compound, space group, case, functional, result
tetragonal In1 Mn1 Pd6, P4/mmm, "Tl substitutional on In (Tl_In), 1/4 substitution", r²SCAN, lattice parameter a 3.955 Å; c 7.911 Å; mean dopant–neighbour distance over the 12 closest atoms 2.844 Å; volumetric strain based on volume per atom 0.479 %
orthorhombic In1 Sn3 Ti12, Pmmm, "neutral Ti-site vacancy (V_Ti) (site 4 of 5), 32-atom simulation cell", GGA-PBEsol, mean density of states in a window of roughly ±0.4 eV centred on E_F 1.461 states/eV per atom